Computed values

## Sc2AsSb [R-3m], Ge substituting for Sb, 1 in 7
LDA results
density of states within about 0.4 eV of the Fermi level: 0.264 states/eV per atom

## Co2Al2Si [P-3m1]
HSE06 results
density of states within about 0.4 eV of the Fermi level: 0.431 states/eV per atom

## Hf$_2$PdPt$_9$ [P4/mmm], neutral platinum monovacancy (site 3 of 4), calculated in a cell of 24 atoms
r2SCAN-L results
remark: doubtful
density of states within about 0.4 eV of the Fermi level: 0.784 states/eV per atom

## Co$_5$Fe$_2$Ti [I4/mmm], neutral cobalt monovacancy (14-fold site), calculated in a cell of 32 atoms
r²SCAN results
remark: doubtful
density of states within about 0.4 eV of the Fermi level: 0.614 states/eV per atom
spin polarisation near the Fermi level: -13.28 %
net spin moment of the cell: 50.46 μB
largest spin moment on one atom: 3.057 μB

## Al$_2$BaSn$_6$Sr$_3$Zn$_8$ [Fmm2]
PBEsol results
remark: doubtful
density of states within about 0.4 eV of the Fermi level: 0.237 states/eV per atom

## Mg$_2$PRu$_2$ [C2/m]
SG4 results
density of states within about 0.4 eV of the Fermi level: 0.384 states/eV per atom

## Pd$_5$Ti$_3$ [P4/mmm], substitutional arsenic on the titanium site (next to 10 Pd and 4 Ti), x_As = 8.33%
PBEsol results
density of states within about 0.4 eV of the Fermi level: 0.828 states/eV per atom

## MnTi$_2$V$_2$ [Fmmm]
PBEsol results
density of states within about 0.4 eV of the Fermi level: 1.379 states/eV per atom

## Pt$_2$Se$_8$SnTi [C2/m], neutral tin self-interstitial, calculated in a cell of 24 atoms
rev-vdW-DF2 results
density of states within about 0.4 eV of the Fermi level: 0.294 states/eV per atom

## N$_3$Y$_2$Zr$_2$ [P$\bar{1}$], neutral zirconium antisite on the yttrium site, calculated in a cell of 35 atoms
PBEsol results
density of states within about 0.4 eV of the Fermi level: 0.376 states/eV per atom

## hexagonal B$_2$Nb, neutral carbon interstitial defect, calculated in a cell of 24 atoms
SCAN results
density of states within about 0.4 eV of the Fermi level: 0.281 states/eV per atom

## NbTa$_2$W$_4$ [Cm], neutral tungsten monovacancy (site 3 of 4), calculated in a cell of 28 atoms
HSE06 results
density of states within about 0.4 eV of the Fermi level: 0.613 states/eV per atom

## Ag$_3$Au$_3$Ga [P6$_3$/m]
WC results
density of states within about 0.4 eV of the Fermi level: 0.287 states/eV per atom

## Nb2Ni3Si [R-3m], neutral Nb vacancy, 24-atom cell
r²SCAN results
density of states within about 0.4 eV of the Fermi level: 0.974 states/eV per atom

## Au$_2$Y$_2$Zn$_3$ [C2/m]
r²SCAN results
density of states within about 0.4 eV of the Fermi level: 0.528 states/eV per atom

## Al$_4$MoTi [I$\bar{4}$m2], neutral molybdenum monovacancy, calculated in a cell of 48 atoms
LDA results
density of states within about 0.4 eV of the Fermi level: 0.580 states/eV per atom